Q: What does PBE0-D3(BJ)/SMD//B3LYP-D4 with 12 explicit outer waters give for the reaction [Co(CH2N5)2(H2O)4] ⇌ [Co(CH2N5)2(OH)(H2O)]⁻ + 2 H2O + H⁺ in aqueous solution (ligand, in any protonation state: 5-aminotetrazolate) (remark: the same calculation in ωB97M-V/SMD missed its lab check; the method's mean absolute error on like measurements is 2.2 log units)?
A: The pKa (25 °C) is 5.8.

Q: What does ωB97M-V/SMD//B3LYP-D4 with no outer waters and a literature proton hydration energy give for the acid–base equilibrium [Ga(C2H3N3)2(H2O)4]³⁺ ⇌ H⁺ + [Ga(C2H3N3)2(OH)(H2O)3]²⁺ in aqueous medium (ligand, in any protonation state: 1,2,4-triazole) (remark: this method missed its lab check; the method's mean absolute error on like measurements is 4.1 log units)?
A: The pKa (25 °C) is -3.2 and the standard molar Gibbs energy of reaction at 25 °C is -18.5 kJ/mol.

Task: estimate the ωB97M-V/SMD//B3LYP-D4 with 12 explicit outer waters result for the dissociation of [Cd(C2H7O7P2)(H2O)4]⁺ into [Cd(C2H6O7P2)(H2O)4] and H⁺ in aqueous solution (ligand, in any protonation state: 1-hydroxyethane-1,1-diphosphonate) (remark: this method missed its lab check; the method's mean absolute error on like measurements is 1.6 log units).
Answer: pKa (25 °C) -3.0 and standard molar Gibbs energy of reaction at 25 °C -17.0 kJ/mol

Task: estimate the PBE0-D3(BJ)/SMD//B3LYP-D4 with 12 explicit outer waters result for the dissociation of [Fe(NO3)(H2O)5]⁺ into [Fe(NO3)(OH)(H2O)4] and H⁺ in aqueous solution (ligand, in any protonation state: nitrate) (remark: the same calculation in ωB97M-V/SMD missed its lab check; the method's mean absolute error on like measurements is 2.2 log units).
Answer: pKa (25 °C) 4.2

Task: estimate the r2SCAN-D4/SMD//B3LYP-D4 with 12 explicit outer waters result for the acid–base equilibrium [Au(C5H7O2)(H2O)3]²⁺ ⇌ H⁺ + [Au(C5H7O2)(OH)(H2O)2]⁺ in aqueous medium (ligand, in any protonation state: acetylacetonate) (remark: the same calculation in ωB97M-V/SMD missed its lab check; the method's mean absolute error on like measurements is 2.6 log units).
Answer: pKa (25 °C) -0.6

Q: What does DLPNO-CCSD(T)/CBS//B3LYP-D4 plus ωB97M-V/SMD solvation with no outer waters and a literature proton hydration energy give for the loss of H⁺ and H2O from [Zr(C2O4)(H2O)6]²⁺ to give [Zr(C2O4)(OH)(H2O)4]⁺ in aqueous solution (ligand, in any protonation state: oxalate) (remark: the same calculation in ωB97M-V/SMD missed its lab check; the method's mean absolute error on like measurements is 4.4 log units)?
A: The pKa (25 °C) is -4.3.

Task: estimate the ωB97M-V/SMD//B3LYP-D4 with no outer waters and a literature proton hydration energy result for the reaction [Y(C2H6O7P2)(H2O)7]⁺ ⇌ [Y(C2H5O7P2)(H2O)6] + H2O + H⁺ in aqueous solution (ligand, in any protonation state: 1-hydroxyethane-1,1-diphosphonate) (remark: this method missed its lab check; the method's mean absolute error on like measurements is 4.1 log units).
Answer: pKa (25 °C) 2.6 and standard molar Gibbs energy of reaction at 25 °C 14.6 kJ/mol

Task: estimate the ωB97M-V/SMD//B3LYP-D4 with 12 explicit outer waters result for the aqueous equilibrium [Cd(C3H3O4)(H2O)5]⁺ + H2O ⇌ [Cd(C3H2O4)(H2O)6] + H⁺ (ligand, in any protonation state: malonate) (remark: this method missed its lab check; the method's mean absolute error on like measurements is 1.6 log units).
Answer: pKa (25 °C) 4.8 and standard molar Gibbs energy of reaction at 25 °C 27.5 kJ/mol

Q: What does ωB97M-V/C-PCM//B3LYP-D4 with no outer waters and a literature proton hydration energy give for the dissociation of aqueous [Hf(C6H4O2)2(H2O)3] into H⁺ and [Hf(C6H4O2)2(OH)(H2O)2]⁻ (ligand, in any protonation state: catecholate) (remark: the same calculation in ωB97M-V/SMD missed its lab check)?
A: The pKa (25 °C) is 0.7.

Task: estimate the r2SCAN-D4/SMD//B3LYP-D4 with 12 explicit outer waters result for the equilibrium [Bi(C2H5NO2)(OH)(H2O)3]²⁺ + H2O ⇌ [Bi(C2H4NO2)(OH)(H2O)4]⁺ + H⁺ in aqueous solution (ligand, in any protonation state: glycinate) (remark: the same calculation in ωB97M-V/SMD missed its lab check; the method's mean absolute error on like measurements is 2.6 log units).
Answer: pKa (25 °C) 1.5

Task: estimate the ωB97M-V/SMD//B3LYP-D4 with 12 explicit outer waters result for the dissociation of aqueous [Sr(C2O4)(H2O)6] into H⁺ and [Sr(C2O4)(OH)(H2O)5]⁻ (ligand, in any protonation state: oxalate) (remark: this method missed its lab check; the method's mean absolute error on like measurements is 1.6 log units).
Answer: pKa (25 °C) 11.6 and standard molar Gibbs energy of reaction at 25 °C 66.2 kJ/mol

Task: estimate the PBE0-D3(BJ)/SMD//B3LYP-D4 with no outer waters and a literature proton hydration energy result for H⁺ release in aqueous medium ([In(C10H13N2O8)(H2O)] + H2O ⇄ [In(C10H12N2O8)(H2O)2]⁻ + H⁺) (ligand, in any protonation state: ethylenediaminetetraacetate) (remark: the same calculation in ωB97M-V/SMD missed its lab check; the method's mean absolute error on like measurements is 4.1 log units).
Answer: pKa (25 °C) 4.8

Q: What does ωB97M-V/SMD//B3LYP-D4 with 12 explicit outer waters plus a DLPNO-CCSD(T) correction found without them give for the aqueous equilibrium C4H6O5 ⇌ C4H5O5⁻ + H⁺ (ligand, in any protonation state: L-malate) (remark: the method's mean absolute error on like measurements is 1.0 log units)?
A: The pKa (25 °C) is 6.0.

Q: What does ωB97M-V/SMD//B3LYP-D4 with 12 explicit outer waters plus a DLPNO-CCSD(T) correction found without them give for the reaction [Cd(C6H5O2)(H2O)4]⁺ ⇌ [Cd(C6H4O2)(H2O)3] + H2O + H⁺ in aqueous solution (ligand, in any protonation state: catecholate) (remark: the same calculation in ωB97M-V/SMD missed its lab check; the method's mean absolute error on like measurements is 1.9 log units)?
A: The pKa (25 °C) is 6.6.

Q: What does r2SCAN-D4/SMD//B3LYP-D4 with no outer waters and a literature proton hydration energy give for the reaction [Cd(C3H2O4)(H2O)6] ⇌ [Cd(C3H2O4)(OH)(H2O)3]⁻ + 2 H2O + H⁺ in aqueous solution (ligand, in any protonation state: malonate) (remark: the same calculation in ωB97M-V/SMD missed its lab check; the method's mean absolute error on like measurements is 4.0 log units)?
A: The pKa (25 °C) is 11.2.

Q: What does ωB97M-V/SMD//B3LYP-D4 with 12 explicit outer waters give for the aqueous equilibrium [Bi(C2H5O7P2)(H2O)4] + H2O ⇌ [Bi(C2H5O7P2)(OH)(H2O)4]⁻ + H⁺ (ligand, in any protonation state: 1-hydroxyethane-1,1-diphosphonate) (remark: this method missed its lab check; the method's mean absolute error on like measurements is 1.6 log units)?
A: The pKa (25 °C) is 4.6 and the standard molar Gibbs energy of reaction at 25 °C is 26.1 kJ/mol.

Task: estimate the ωB97M-V/SMD//B3LYP-D4 with 12 explicit outer waters result for the acid–base equilibrium [Ce(C6H6O7)(H2O)5]²⁺ ⇌ H⁺ + [Ce(C6H5O7)(H2O)5]⁺ in aqueous medium (ligand, in any protonation state: citrate) (remark: this method missed its lab check; the method's mean absolute error on like measurements is 1.6 log units).
Answer: pKa (25 °C) -1.2 and standard molar Gibbs energy of reaction at 25 °C -7.0 kJ/mol

Task: estimate the LC-ωPBE-D3(BJ)/SMD//B3LYP-D4 with no outer waters and a literature proton hydration energy result for the aqueous equilibrium [Ce(C6H6O7)(H2O)6]⁺ ⇌ [Ce(C6H5O7)(H2O)6] + H⁺ (ligand, in any protonation state: citrate) (remark: the same calculation in ωB97M-V/SMD missed its lab check; the method's mean absolute error on like measurements is 4.1 log units).
Answer: pKa (25 °C) 5.7

Task: estimate the r2SCAN-D4/SMD//B3LYP-D4 with 12 explicit outer waters result for the dissociation of aqueous [Ge(C6H4O2)2(H2O)2] into H⁺ and [Ge(C6H4O2)2(OH)(H2O)]⁻ (ligand, in any protonation state: catecholate) (remark: the same calculation in ωB97M-V/SMD missed its lab check; the method's mean absolute error on like measurements is 2.6 log units).
Answer: pKa (25 °C) 0.3

Task: estimate the ωB97M-V/C-PCM//B3LYP-D4 with no outer waters and a literature proton hydration energy result for the acid–base equilibrium [Ni(C2H3N3)2(H2O)4]²⁺ ⇌ H⁺ + [Ni(C2H2N3)(C2H3N3)(H2O)4]⁺ in aqueous medium (ligand, in any protonation state: 1,2,4-triazole) (remark: the same calculation in ωB97M-V/SMD missed its lab check).
Answer: pKa (25 °C) 4.2